With DFT (r2SCAN), we obtain for a Ge dangling bond (backed by two O and one Ge) with added OH near the interface of GeO2 on Ge(001) (model 2) (1.2 Å deep in a-GeO<sub>2</sub>, measured from interface 1) (remark: one site in one model; shallow levels aren't counted; a lower structure may be missing) a thermodynamically stable charge state across the entire band gap of Ge of 0.00 e.